Computed values

Compound; Space group; Theory; Remark; Energy of mixing ΔE_mix (reference states: CdTe and HgTe, both in space group F-43m) [meV per atom]
Cd₃HgTe₄; P-43m, #215; PBEsol+D3(BJ); doubtful: it includes the strain energy of another functional's geometry; 2.715